Simulation summary

tetragonal ordered Hf<sub>0.5</sub>Ti<sub>0.5</sub>C in P4/mmm, #123 by optB88-vdW => DOS near E<sub>F</sub> (about ±0.2 eV) 0.143 states/eV per atom, Hill shear modulus 179.8 GPa, aggregate Young's modulus Y (VRH) 431.2 GPa, elastic modulus C<sub>11</sub> 475.5 GPa, elastic modulus C<sub>12</sub> 135.7 GPa, elastic modulus C<sub>13</sub> 104.9 GPa
delta2-molybdenum mononitride, +2.25% biaxial strain parallel to (11-20), zero out-of-plane strain by DFT-PBEsol => DOS near E<sub>F</sub> (about ±0.2 eV) 0.507 states/eV per atom, average Fermi velocity 6.568 10⁵ m/s, total energy per atom referenced to zero strain 27.66 meV/atom, mean in-plane stress (negative in compression) 19.35 GPa
orthorhombic NiB (nickel monoboride) in Pnma, #62 by SCAN => DOS near E<sub>F</sub> (about ±0.2 eV) 0.364 states/eV per atom
orthorhombic NiFeB<sub>2</sub> in Amm2, #38, (001) biaxial strain, ε = -0.5% by DFT-PBEsol => DOS near E<sub>F</sub> (about ±0.2 eV) 0.454 states/eV per atom, average Fermi velocity 3.026 10⁵ m/s, spin polarization near the Fermi level 5.73 %, highest spin magnetic moment among all atomic sites 0.931 Bohr magnetons, total energy per atom referenced to zero strain 0.634 meV/atom, mean in-plane stress (negative in compression) -2.604 GPa
InN in Fm-3m, on the lattice of YN by DFT-r2SCAN (remark: doubtful) => DOS near E<sub>F</sub> (about ±0.2 eV) 0.030 states/eV per atom
orthorhombic Cu<sub>2</sub>NiRh<sub>2</sub> in Immm, #71 by DFT-PBEsol => DOS near E<sub>F</sub> (about ±0.2 eV) 1.373 states/eV per atom
Co2SiGe in Pmc21 by DFT-PBEsol => DOS near E<sub>F</sub> (about ±0.2 eV) 0.691 states/eV per atom
cubic AlIr<sub>4</sub>Ti in F-43m, #216 by DFT-r2SCAN => DOS near E<sub>F</sub> (about ±0.2 eV) 0.767 states/eV per atom
WReTe4 in P-6m2 by rSCAN => DOS near E<sub>F</sub> (about ±0.2 eV) 0.292 states/eV per atom, spin polarization near the Fermi level 81.95 %, highest spin magnetic moment among all atomic sites 0.913 Bohr magnetons
orthorhombic Ti<sub>3</sub>NbSi<sub>4</sub> in Pmmm, #47 by LAK => DOS near E<sub>F</sub> (about ±0.2 eV) 0.535 states/eV per atom
tetragonal PbAl<sub>2</sub>SrO<sub>6</sub> in P4/mmm, #123 by DFT-PBE => DOS near E<sub>F</sub> (about ±0.2 eV) 0.539 states/eV per atom
trigonal AlCdCaSi<sub>2</sub> in P3m1, #156 by DFT-PBE => DOS near E<sub>F</sub> (about ±0.2 eV) 0.389 states/eV per atom
tetragonal HfZr<sub>2</sub>Se<sub>6</sub> in I4/mmm, #139, at 6 GPa by DFT-PBEsol => DOS near E<sub>F</sub> (about ±0.2 eV) 0.533 states/eV per atom
orthorhombic VCuTeSe in Pmm2, #25 by RPBE => DOS near E<sub>F</sub> (about ±0.2 eV) 0.405 states/eV per atom, average Fermi velocity 2.699 10⁵ m/s, spin polarization near the Fermi level 99.98 %, highest spin magnetic moment among all atomic sites 1.953 Bohr magnetons
monoclinic GaAuSSe in Cm, #8 by PBE+D3(BJ) (remark: doubtful) => DOS near E<sub>F</sub> (about ±0.2 eV) 0.222 states/eV per atom
trigonal Al<sub>4</sub>N<sub>3</sub>P in P3m1, #156 by PW91 => DOS near E<sub>F</sub> (about ±0.2 eV) 0.054 states/eV per atom